Simulation summary

formula & symmetry & functional & result \\
\hline
B2 RuTi(210) surface & Pm$\bar{3}$m & r²SCAN & surface energy 3.05 J/m² \\
PbCs$_2$O$_3$ & Cmcm & HSE06 & calculated least direct gap 2.93 eV; calculated band gap with spin-orbit coupling 2.93 eV; density 6.36 g/cm³; energy above competing phases -38 meV/atom \\
Co$_2$HfSi$_2$ & P4/nmm & r²SCAN & magnetic moment 0.00 μB per atom \\
Cr$_2$MgO$_7$ & Pa$\bar{3}$ & r²SCAN & volume 16.2 Å³ per atom \\